First-principles data

Within r²SCAN, Sc2PdGe2 (space group P4/mbm, tetragonal) is found to have a formation energy of -0.92 eV per atom.
Within HSE, Rb3Mn2F7 (space group I4/mmm, tetragonal) is found to have a computed least direct gap of 5.21 eV.
Within r²SCAN, Rb2SnH4 (space group P21/m) is found to have an energy above hull of 30 meV/atom, a cohesive energy of 2.17 eV/atom, a density of 3.07 g/cm³ and a formation energy with spin-orbit coupling of -0.157 eV/atom.
Hg3TiO2F6 (space group R-3m, rhombohedral) was studied in r²SCAN+rVV10 shifted to the HSE06 gap, where its refractive index at 589 nm (across c) equals 2.01 and its refractive index at 589 nm (along c) equals 1.76.
MgHf4Te8 (space group R-3m, rhombohedral) was studied in r²SCAN+rVV10, where its absorption of a small sphere in water (400 to 700 nm) equals 16 μm²/μm³ and its absorption of a small sphere in water (700 to 1350 nm) equals 4.6 μm²/μm³.
SnBiP (space group C2/m, monoclinic) was studied in r²SCAN+rVV10, where its bulk modulus equals 53 GPa.
Ba2RhCu (space group Amm2) was studied in r²SCAN, where its states at the Fermi level equals 0.24 per eV per atom.
Within r²SCAN, Pd8AgTe2 (space group Cm, monoclinic) is found to have a formation energy of -0.18 eV per atom.